Computed values

When Fe on Si's site in HfSiO4 (space group I41/amd) is calculated with DD-RSH-CAM (remark: less sure for a partly filled d or f shell; a charge may not be stable; the carriers may be the host's own; this method missed its lab check), the E(−2/−3) - E_VBM is 8.65 eV, the E_CBM - E(−2/−3) is 0.25 eV, the E(−3/−4) - E_VBM is 8.85 eV and the E_CBM - E(−3/−4) is 0.04 eV.
We ran r2SCAN+rVV10//rev-vdW-DF2 on atomic H on Si-terminated IrSi(011) (b < a < c setting) with 5.7 F per nm² preadsorbed (slab area 1.57 × 10⁻¹⁴ cm² per cell) (remark: the same calculation in rev-vdW-DF2 missed its lab check on clean surfaces; the surface itself rearranges; an adsorbed state may be short-lived; the layer has a lower arrangement that the search missed) and found that its reaction energy of formation from gaseous H₂ is -0.90 eV and its change in adsorption energy relative to the clean surface (positive = weaker binding) is -0.37 eV.